Simulation summary

SnF₄ (#65); r2SCAN+rVV10; principal EFG component Vzz at the Sn site: -23.3 ×10²¹ V/m²; EFG asymmetry parameter η at the Sn site: 0.89
Tl₂Ni₃F₈ (#12); r2SCAN+U; principal EFG component Vzz at the Tl site: -11.1 ×10²¹ V/m²; EFG asymmetry parameter η at the Tl site: 0.16